Computed values

- Al3Zr (space group I4/mmm), substrate-free layer, 0.71 nm thick, parallel to the (110) plane, D0_23 structure, 5-layer slab, both surfaces Al-terminated: RPBE on rescaled r2SCAN geometries DOS at E_F 0.550 states/(eV atom)
- HCHO* decomposition to CH2* + O* over Ir(111) in the presence of coadsorbed ethylcyclopentadienyl (EtCp) at 1.9 nm⁻², in-plane cell area 1.61 nm²: r2SCAN+rVV10//rev-vdW-DF2 (remark: the same calculation in rev-vdW-DF2 missed its lab check on clean surfaces' barriers; any barrier to entering the layer is left out) transition-state energy relative to the gas-phase reactant -0.25 eV
- Re_2 cluster on α-cristobalite SiO2(101) (2.4 OSiMe3/nm², 2.4 OH/nm²), adsorbed without reacting with the surface: PBEsol (remark: the same calculation in r2SCAN+rVV10 missed its lab check; may include a change of the surface itself; an atom lies within the surface; rests on an intact structure that is metastable against reacting with the surface) flat-lying to heaped or upright conversion energy -0.60 eV
- stibnite Sb2S3 (space group Pnma), Cr_Sb, Wyckoff 4c, CN = 5 (S), d_avg = 2.70 Å: r2SCAN+rVV10 (remark: this charge state isn't settled) Bader charge of the Cr atom in charge state +3 1.38 e
- NbB2 (space group P6/mmm), interstitial Al: RPBE on r2SCAN geometries (remark: not checked against measurements; it pushes an atom of B off its site) heat of solution of Al from bulk aluminum 7.78 eV
- the gas-phase silylation Pt(acac)2 + SiHCl3 → Pt(SiCl3)(acac) + Hacac, Hacac: acetylacetone (enol), acac: acetylacetonate: ωB97X-D3(BJ) entropy change at 298 K and 1 bar from the separated reactants to the singlet activated complex of step 2 of 2 -157.0 J/(mol K), zero-point part of the activation enthalpy with respect to the separated reactants in step 2 of the 2-step singlet mechanism -3.4 kJ mol⁻¹
- a-InGaO (In:Ga = 3:1), In atom (bonded to 5 O; to 6 O without the defect; 2.52 Å from the defect) at an O vacancy (charge +2; the missing O was bonded to 3 In and 1 Ga; nearest metals In at 2.2 Å, Ga at 2.2 Å, In at 2.3 Å, In at 2.5 Å and In at 3.3 Å): HSE06 on r2SCAN geometries (remark: such values missed their lab check, which had only other elements; a learned potential made the glass; the structure isn't a minimum in HSE06) C_Q(¹¹⁵In) 345 MHz
- 3C-SiC, Cr_Si, spin magnetic moments of 1 and 2 μB in charge states +1 and 0, respectively: DD-r2SCAN + one-dimensional multiphonon theory with HSE06 coupling (remark: other routes probably dominate; such values missed their lab check badly, and real capture can be far faster) direct non-radiative multiphonon capture cross-section for holes at 300 K, defect initially in charge state 0 4.5e-22 cm²
- MgO, Fe_Mg, q = +1, spin state 2S = 5: HSE06 (partly with r2SCAN force constants) + T-matrix (remark: not checked against measurements; the defect's scattering is probably a little low; a charged defect's resonance can depend on the cell's size; leaves out scattering by the defect's spin or reorientation) frequency of the lowest phonon-scattering resonance, sharp or broad, determined from scattering phase shifts 6.6 THz
- rock salt AlN with Zn on 25% of the cation sites and Mo on 8.33% of the cation sites, stress-free, one quasi-random Al32Zn12Mo4N48 cell: r²SCAN (remark: the same calculation in r2SCAN+rVV10 missed its lab check; an electronic state is unsure; a structure has almost no gap, so the k-mesh may be too coarse) total energy difference with respect to the wurtzite phase 355.1 meV per formula unit
- hydroxylated β-Ga2O3(010) at a terminal OH coverage of 5.8 nm⁻² and a bridging OH coverage of 5.8 nm⁻², surface O atom (bonded to H and Ga, and to Zr of the adsorbate; 0.3 Å below the adsorbate-free surface's top heavy atom) beside the adsorbed product of the step O-H* + Zr(NMe2)4 → O-Zr(NMe2)3* + HNMe2, θ = 0.73 nm⁻²: r2SCAN ΔSCF on r2SCAN+rVV10 geometries (remark: its lab check passed, but had no case like this; the product may have lower forms) BE(O 1s) relative to E_vac of the surface prior to adsorption (single-line experimental calibration) 537.07 eV, O 1s BE shift from the substrate signal 1.33 eV, O 1s XPS shift due to initial-state effects, measured from the substrate's own peak 0.51 eV, final-state contribution to the O 1s core-level shift relative to the substrate peak 0.82 eV
- reaction Ru(CH2CHCHCH2)(PhEt)* → Ru(CH2CHCCH2)(PhEt)* + H* on Ru(10-15) precovered with 5.9 CO per nm², 1.69 nm² cell, PhEt: ethylbenzene: harmonic transition-state theory on r2SCAN+rVV10//rev-vdW-DF2 (remark: the same calculation in rev-vdW-DF2 missed its lab check on clean surfaces' barriers; an adsorbed state may be short-lived; may be too fast, as any rise to the separated fragments isn't counted) log10 of the forward rate coefficient in s⁻¹ at 200 °C 6.7, log10 of the forward rate coefficient in s⁻¹ at 300 °C 7.8, log10 of the forward rate coefficient in s⁻¹ at 400 °C 8.5